Computed values

## RuAl2 (I4/mmm, #139), Pd_Al defect, 5.56% Pd doping
DFT-HSE06 results
theoretical HOMO-LUMO energy gap ΔE_HL: 0.000 eV